Simulation summary

[r²SCAN] B2 CsAu: frequency of the strongest IR mode = 57 cm⁻¹, IR intensity of the most intense mode = 52.0 km/mol, sum of IR intensities = 52.0 km/mol, wavenumber of the highest-lying longitudinal polar phonon = 74 cm⁻¹
[r²SCAN+U and HSE06] HoCrTeO₆ [P3̄1c]: frequency of the strongest IR mode = 474 cm⁻¹, IR intensity of the most intense mode = 2289 km/mol, sum of IR intensities = 6591 km/mol, wavenumber of the highest-lying longitudinal polar phonon = 749 cm⁻¹
[r²SCAN] GaAl(BO3)2 [R-3]: frequency of the strongest IR mode = 1255 cm⁻¹, IR intensity of the most intense mode = 4702 km/mol, sum of IR intensities = 8804 km/mol, wavenumber of the highest-lying longitudinal polar phonon = 1437 cm⁻¹
[r²SCAN+rVV10 and HSE06] CuS₂O₅ [C2/c]: frequency of the strongest IR mode = 1035 cm⁻¹, IR intensity of the most intense mode = 2071 km/mol, sum of IR intensities = 4117 km/mol, wavenumber of the highest-lying longitudinal polar phonon = 1186 cm⁻¹
[r²SCAN] Ti(AsO₄)F [C2/c]: frequency of the strongest IR mode = 796 cm⁻¹, IR intensity of the most intense mode = 1694 km/mol, sum of IR intensities = 9429 km/mol, wavenumber of the highest-lying longitudinal polar phonon = 990 cm⁻¹
[r²SCAN+U and HSE06] Cs2UCl6 [P-3m1]: frequency of the strongest IR mode = 255 cm⁻¹, IR intensity of the most intense mode = 596 km/mol, sum of IR intensities = 1116 km/mol, wavenumber of the highest-lying longitudinal polar phonon = 294 cm⁻¹
[r²SCAN+rVV10 and r²SCAN] antifluorite Rb2S [Fm-3m]: frequency of the strongest IR mode = 155 cm⁻¹, IR intensity of the most intense mode = 430 km/mol, sum of IR intensities = 430 km/mol, wavenumber of the highest-lying longitudinal polar phonon = 212 cm⁻¹
[r²SCAN] CsHS2O7 [P-1]: frequency of the strongest IR mode = 2797 cm⁻¹, IR intensity of the most intense mode = 3366 km/mol, sum of IR intensities = 8470 km/mol, wavenumber of the highest-lying longitudinal polar phonon = 2875 cm⁻¹
[r²SCAN+rVV10 and r²SCAN] C4H8N2O6U [C2/c]: frequency of the strongest IR mode = 3407 cm⁻¹, IR intensity of the most intense mode = 1213 km/mol, sum of IR intensities = 7599 km/mol, wavenumber of the highest-lying longitudinal polar phonon = 3422 cm⁻¹
[r²SCAN] HfTeO₅ [C2/c]: frequency of the strongest IR mode = 769 cm⁻¹, IR intensity of the most intense mode = 2202 km/mol, sum of IR intensities = 7493 km/mol, wavenumber of the highest-lying longitudinal polar phonon = 972 cm⁻¹
[r²SCAN] SbBO₄ [I4₁/amd]: frequency of the strongest IR mode = 807 cm⁻¹, IR intensity of the most intense mode = 2377 km/mol, sum of IR intensities = 6206 km/mol, wavenumber of the highest-lying longitudinal polar phonon = 1148 cm⁻¹
[r²SCAN+rVV10 and r²SCAN] MgSb₂F₁₂ [P1̄]: frequency of the strongest IR mode = 603 cm⁻¹, IR intensity of the most intense mode = 477 km/mol, sum of IR intensities = 3063 km/mol, wavenumber of the highest-lying longitudinal polar phonon = 729 cm⁻¹
[r²SCAN] BaCa(CO₃)₂ [P321]: frequency of the strongest IR mode = 1445 cm⁻¹, IR intensity of the most intense mode = 4206 km/mol, sum of IR intensities = 6324 km/mol, wavenumber of the highest-lying longitudinal polar phonon = 1557 cm⁻¹
[r²SCAN+U and HSE06] GdMnGe₂O₇ [Cmme]: frequency of the strongest IR mode = 731 cm⁻¹, IR intensity of the most intense mode = 1502 km/mol, sum of IR intensities = 8337 km/mol, wavenumber of the highest-lying longitudinal polar phonon = 862 cm⁻¹
[r²SCAN+rVV10 and r²SCAN] Y₂Se₃ [Fddd]: frequency of the strongest IR mode = 156 cm⁻¹, IR intensity of the most intense mode = 344 km/mol, sum of IR intensities = 1772 km/mol, wavenumber of the highest-lying longitudinal polar phonon = 250 cm⁻¹
[r²SCAN] LiLa(CO3)2 [C2/c]: frequency of the strongest IR mode = 1383 cm⁻¹, IR intensity of the most intense mode = 2412 km/mol, sum of IR intensities = 8689 km/mol, wavenumber of the highest-lying longitudinal polar phonon = 1636 cm⁻¹